Within G0W0 from r2SCAN, Sc3SiC3 (Cmcm) is found to have a lifetime of electrons at 2 eV by G0W0 of 5.8 fs, an inelastic mean free path of electrons at 2 eV by G0W0 of 2.7 nm, an inelastic mean free path of electrons at 5 eV by G0W0 of 0.5 nm, a lifetime of holes at 2 eV by G0W0 of 3.9 fs and an inelastic mean free path of holes at 2 eV by G0W0 of 0.9 nm. Within G0W0 from r2SCAN, rhombohedral BaPb2Bi2 (R-3m) (remark: a lower bound) is found to have a lifetime of electrons at 2 eV by G0W0 of 32.9 fs and an inelastic mean free path of electrons at 2 eV by G0W0 of 12.9 nm.